{"compound": "hydroxylated monoclinic ZrO2(-111) with 4.5 bridging OH nm⁻²", "system": "bis(ethylcyclopentadienyl)ruthenium adsorbed on a full inhibitor layer of butanal (bound by butanal + H* → C4H9O*; 3.0 per nm²), less one molecule per cell,, supercell area of 1.33 nm²", "method": "r2SCAN+rVV10", "shortest distance from the molecule's H to the surface's Zr [Å]": 2.62, "height of the precursor's Ru above the undisturbed layer's top heavy atom [Å]": -0.2, "net Bader charge of the adsorbed molecule [e]": 0.03}